Simulation summary

## InS, 2D slab
HSE06 hybrid DFT results
ionization energy: 6.85 eV

## Fe4Co [I4/mmm]
DFT (PBE) results
unit cell dimension a: 2.840 Å
c-axis lattice parameter: 14.30 Å
density ρ: 8.128 g cm⁻³
mean nearest-neighbour distance: 2.457 Å
smallest interatomic separation: 2.457 Å

## RuIr [C2/m], (100) slab, 13.2 Å film
r2SCAN meta-GGA results
remark: doubtful: it includes the strain energy of another functional's geometry
E_surf: 2.57 J/m²

## Sn2S3Se [Cm], neutral Se vacancy (site 2 of 2), 24-atom cell, from the pure elements
r2SCAN+D3(BJ) results
defect formation enthalpy ΔHf: 1.76 eV